Calculated properties

With r2SCAN, we obtain for the (11-1) surface of Li3BeGeP3 (Cm) a specific surface energy of 0.58 J/m².
Calculations on monoclinic OSSb2Se (C2/m, monoclinic) with HSE06+D3 yield a calculated smallest valence-to-conduction band separation at the same k-point of 1.43 eV, a calculated E_g (with SOC) of 1.34 eV, a density ρ of 5.80 g/cm^3 and an E_compound − E_competing phases of 3 meV atom⁻¹.
With HSE06, we obtain for trigonal In2Se2SnTe2 (P-3m1, trigonal) a calculated smallest valence-to-conduction band separation at the same k-point of 1.33 eV.
Calculations on BaHf(BO3)2 (R-3) (temperature: 300) with Boltzmann equation in the hybrid HSE06 yield an average lattice thermal conductivity at 300 K from the Boltzmann transport equation (HSE06) of 2.64 W/m-K, a lattice contribution to the thermal conductivity at 300 K, minimized over direction (Boltzmann equation, HSE06 hybrid functional) of 1.57 W/m-K, a κ_L anisotropy (max/min) at 300 K from the HSE06 phonon BTE of 2.03, an average phonon broadening relative to mode frequency at 300 K from the BTE with the HSE06 hybrid functional of 3.70 % and a ratio of coherences' conductivity κ_C to total lattice thermal conductivity at 300 K (Boltzmann equation, HSE06) of 10.74 %.
Calculations on In2Ga2AsP3 (C2) (wavelength: 670, thickness: 2000, diameter: 20, bias: 3, gap: HSE06, bands: semilocal) with HSE06, with r2SCAN's spin-orbit correction yield a calculated bandgap of the photodiode absorber of 1.60 eV.
Calculations on LaMg3Sb5Se6S6 (Cm) with r2SCANh yield a ΔH_f of -0.92 eV per atom.
Calculations on orthorhombic O3PtSr (Cmcm, orthorhombic) with HSE06 yield a calculated smallest valence-to-conduction band separation at the same k-point of 2.89 eV, a density ρ of 8.91 g/cm^3 and an E_compound − E_competing phases of 21 meV atom⁻¹.
Calculations on monoclinic Au9RhY5 (Cm, monoclinic) with r2SCAN yield a G of 37 GPa and a Young's modulus (Y) of 101 GPa.